Computed values

compound  symmetry  functional  remark  net spin moment [Bohr magnetons per atom]
type-a KCuF3  -  DFT-HSE06  -  0.00
KNiP  P63/mmc  r2SCAN+rVV10  -  0.00
KPt2Si2  I4/mmm  DFT-r2SCAN  -  0.00
BaHfBr6  P63/m  r2SCAN+rVV10  -  0.00
La2CeAs3  P-3m1  DFT-HSE06  -  0.17
EuBr2  Pnma  r2SCAN+rVV10  -  2.33
MnCo3B2  Fmm2  DFT-r2SCAN  -  1.10
BaCrSi2O6  I4/mmm  r2SCAN+rVV10  -  0.00
AuTeI  P21/c  r2SCAN+D3  -  0.00
CsFeF4  P4/mbm  r2SCAN+rVV10  -  0.00
ThAgSi  P63/mmc  DFT-r2SCAN  the magnetic order is undecided  0.11
K2PdBr4  P4/mmm  r2SCAN+rVV10  -  0.00